Calculated properties

Within PBE+D3(BJ), neutral interstitial selenium (Se_i) in Ga2SeTe [No. 187] (32-atom cell) is found to have a largest shift of a host atom of 2.038 Å.